* K$_2$AuO$_2$ (I4/mmm, no. 139): DFT-r2SCAN formation energy -1.06 eV per atom
* chalcopyrite zinc silicon arsenide (I-42d, no. 122): DFT-r2SCAN gap slope with pressure -24.9 meV/GPa, calculated gap slope with log volume 1.92 eV, calculated least direct gap slope with log volume 1.92 eV, hydrostatic bulk modulus 77.1 GPa [experiment: pressure slope of the gap = 16 meV/GPa (300 K, absorption)]
* MgMnI4 (C2/m): r2SCAN+U+rVV10 formation energy -1.03 eV per atom
* Sr$_2$Pd$_5$In$_4$ (Fmmm, no. 69): DFT-r2SCAN mean Bader basin volume (Sr) 20.5 Å³, mean Bader basin volume (Pd) 24.2 Å³, mean Bader basin volume (In) 22.1 Å³
* Cu$_2$Au$_4$Zn$_3$ (C2/m, no. 12): DFT-r2SCAN elastic constant (C46) 1.1 GPa
* LaPtCu$_4$ (F-43m, no. 216): DFT-r2SCAN electrons per atom (filled shells, La 5d) 2.8, band centre from the Fermi level (filled shells, La 5d) -3.05 eV, electrons per atom (filled shells, La 4f) 0.2, band centre from the Fermi level (filled shells, La 4f) -2.58 eV, electrons per atom (filled shells, Pt 5d) 9.1, band centre from the Fermi level (filled shells, Pt 5d) -2.79 eV
* CaHg$_3$ (P6$_3$/mmc, no. 194): DFT-r2SCAN plasma frequency 5.72 eV, rms Fermi velocity 8.59 ×10⁵ m/s, resistivity times mean free path 13.6 ×10⁻¹⁶ Ω m², lowest plasma frequency 5.66 eV, highest plasma frequency 5.84 eV, resistivity times mean free path along best axis 12.7 ×10⁻¹⁶ Ω m²
* SrIn$_2$Cl$_4$ (C2/m, no. 12): r2SCAN+rVV10 nearest neighbours (Sr–Cl) 2.88 Å, nearest neighbours (In–Cl) 2.95 Å